First-principles data

V₂Ti, (110)-oriented slab, about 9 Å thick, with scandium in place of the outermost titanium
functional: MS-PBEl
D(E) averaged from about 0.2 eV below to about 0.2 eV above E_F: 1.512 states/eV per atom